DFT results

molybdenum arsenide (Mo₅As₄) (space group I4/m, tetragonal), (110) surface plane, terminated by As over Mo / r²SCAN / γ_surf 1.05 J/m2
Se1 Te1 Zn2 (space group P3m1, trigonal), substitutional N impurity at the Te site / r2SCAN+rVV10 with HSE06 band edges / transition level ε(0/-) measured from the VBM 0.08 eV / transition level ε(0/-) measured down from the CBM 1.42 eV
rock-salt SnP (space group Fm-3m), (110) surface, ending in SnP over SnP / r²SCAN / γ_surf 0.61 J/m2
Ba3SrTi4O12 (space group I4mm), (110) surface, ending in half a plane of O over BaSrTi2O2, from the bulk band edges / HSE06 / CBM depth below vacuum 3.54 eV
olivine-type Ca₂GeO₄, substitutional Cl impurity at the O site, site 8d at 0.16 0.54 0.28 / r2SCAN with HSE06 band edges / transition level ε(+/-) measured from the VBM 3.97 eV / transition level ε(+/-) measured down from the CBM 1.49 eV
B6 F2 O11 Sr3 (space group P2₁, monoclinic), substitutional Li impurity at the Sr site, site 2a at 0.02 0 0.24 / r2SCAN with HSE06 band edges (remark: further charges may be stable) / number of unpaired spins in charge state 0 1 / number of unpaired spins in charge state -1 0.00
MgCuP (space group Pnma), interstitial Cu, in the growth that favours it most / r2SCAN with HSE06 band edges / defect formation energy with EF halfway between the VBM and CBM 2.06 eV
strontium phosphide (SrP₂) (space group P2₁/c, monoclinic), H at an interstitial site, in the growth that favours it most / r2SCAN with HSE06 band edges / defect formation energy with EF halfway between the VBM and CBM 1.38 eV
CaGeN2 (space group I-42d), neutral N vacancy, N-rich / r²SCAN / defect formation energy without geometry optimisation 3.38 eV / ΔM_tot 1 μB
cesium manganese bromide (Cs₂MnBr₄) (space group Pnma, orthorhombic), (001) surface plane, terminated by Cs over 2 Br / r2SCAN+U+rVV10 / γ_surf 0.15 J/m2
Ba1 Ge4 O9 (space group P321, trigonal), substitutional As impurity at the Ge site, site 2d at 1/3 2/3 0.1, in the growth that favours it most / r2SCAN with HSE06 band edges / formation energy at the VBM for charge state +1 -2.87 eV / formation energy at the VBM for charge state -1 6.44 eV
strontium tantalum fluoride (SrTaF₇) (space group P2₁/m, monoclinic), substitutional Ti impurity at the Ta site / r2SCAN with HSE06 band edges / zero-phonon energy for electron capture at a centre of charge 0 5.70 eV / lattice relaxation energy for electron capture by the 0 charge state 2.33 eV / average phonon energy for electron capture in charge state 0 58 meV / lower-bound Huang-Rhys factor for capture of an electron by the defect with charge 0 40.3 / classical barrier for electron capture by multiphonon emission at a center of charge 0 1.22 eV / emission peak energy for radiative electron capture in charge state 0 3.37 eV